Computed values

MS-PBEl predicts that a neutral O vacancy defect (VO) (next to 2 Hf and 2 Zn) in Zn₄HfSnO₈ (space group P2/m) (periodic cell with 28 atoms) has a calculated widest band gap in the vicinity of the Fermi level of 1.645 eV and a calculated ε(lowest unoccupied) − ε(highest occupied) of 1.645 eV.